DFT results

[DFT-PBEsol] GeSi2N4 (No. 122) (remark: doubtful): energy of formation = -0.8 eV per atom
[MACE-MPA-0 (machine-learned potential)] edgarbaileyite (Hg6Si2O7) (remark: doubtful: it includes the strain energy of another functional's geometry): energy of formation = -1.4 eV per atom
[PET-OMat-S+D3(BJ) (machine-learned potential)] CuZn2ScS4 (No. 121): energy of formation = -1.0 eV per atom
[DFT-PBEsol] tetragonal scheelite BVO (No. 88): energy of formation = -2.0 eV per atom
[PET-OMAD-S (machine-learned potential)] Sn2SbBr (No. 187): energy of formation = -0.3 eV per atom
[PET-OMat-S (machine-learned potential)] GeSb2Se4 (No. 160) (remark: doubtful: it includes the strain energy of another functional's geometry): energy of formation = -0.2 eV per atom
[r²SCAN+D3(BJ)] Hf3SnSe2S6 (No. 12): energy of formation = -1.5 eV per atom
[DFT-PBE] RuNiGe2 (No. 31): energy of formation = -0.3 eV per atom